* KMnCl3 (P4/mbm), (100) surface, 6.9 Å film: BEEF-vdW (remark: not the ground state) magnetic moment 1.00 μB per atom
* ordered Hf0.5Ti1.5NbN3 (P4/mmm), point defect Zr_Hf, substituted fraction x = 1/4: PBEsol substitution energy -0.01 eV
* chalcopyrite silver indium selenide(110) surface, thickness t = 4.3 Å: LDA CBM depth below vacuum 4.31 eV
* MgIrZn (Imma): HSE06 formation energy from the elements -0.38 eV/atom
* LaIrCoSi2 (I-4m2), point defect V_Si^0, 25-atom simulation cell: r2SCAN avg. 1NN radial relaxation around the defect (+ outward, − inward) 0.045 Å, maximum host-atom displacement 0.143 Å
* Zn2Al7(10-10) surface (P-31m), thickness t = 16.9 Å: PBEsol work function 4.12 eV
* InPd4BiSb2 (Imm2): LDA (remark: doubtful: it includes the strain energy of another functional's geometry) formation energy from the elements -0.42 eV/atom
* LiBaBi (P4/nmm), neutral Bi vacancy, 24-atom cell: GAM (remark: doubtful: the moment doesn't fit the electron count, so bands are partly filled on this k-mesh) total spin moment m_s of the cell 0.778 Bohr magnetons, maximum spin magnetic moment on a single atom 0.030 Bohr magnetons